Computed values

Ag2CdGeSe4 (P1) | PBEsol0 (remark: doubtful: it includes the strain energy of another functional's geometry) | energy relative to the I-4 order: 13.96 meV/atom
GaInAsBi (R3m, rhombohedral) | PBEsol+D3(BJ) | energy of formation: 0.0 eV per atom